DFT results

Q: What does band alignment (HSE06, as a correction to r2SCAN+rVV10) give for TiZn₂O₄(110) surface in I4̄2d (remark: about 1.4 eV less on a face of like energy)?
A: The HSE06 valence band offset (hole barrier) from CdTe at the most stable surface is 3.69 eV.

Task: estimate the r2SCAN+rVV10 result for MoBi₃₁As₁₆S₃₂ in Pm (remark: the magnetic order is undecided).
Answer: maximum on-site magnetic moment 1.76 μB, magnetisation μ0M 0.02 T and ferromagnetic stabilization energy relative to the lowest competing magnetic order 0.0 meV per magnetic atom